Computed values

Within rev-vdW-DF2, solid Ni(C8H17N4)2 (C8H17N4 has SMILES CN(C)N=CC=N[N-]C(C)(C)C) (molecular crystal, space group P-1, 2 formula units per primitive cell) is found to have a mean r(Ni–N) of 1.943 angstrom, a shortest nonbonded H...H distance between molecules of 2.13 angstrom, a shortest nonbonded C...C distance between molecules of 3.30 angstrom and a shortest intermolecular C···H distance of 2.76 angstrom.